Calculated properties

Within HSE06, Sn-site Os in rutile SnO₂ (most favourable atomic arrangement for each defect charge) (remark: the supercell may bias an open shell's anisotropy; not checked against measurements) is found to have a lowest principal elastic dipole moment at charge +1 and E_F = E_v (positive sign: defect expands the lattice) of -8.4 eV, a middle of the three eigenvalues of the elastic dipole P, charge state q = +1, Fermi level pinned at the VBM, P > 0 for expansion of -6.1 eV and a maximum eigenvalue of the elastic dipole tensor P_ij for q = +1 and E_F = E_VBM (positive = expansive) of -3.2 eV.